Computed values

compound	space group	theory	electron effective mass [m_e]
K₂Rb₂CdP₂	R3m, #160	PBEsol+D3(BJ)	0.27